DFT results

TaNb2Se6H3 in Cm was studied in LDA, where its energy relative to the composition-weighted average of TaSe2H and NbSe2H in their R3m forms equals -0.521 meV/atom.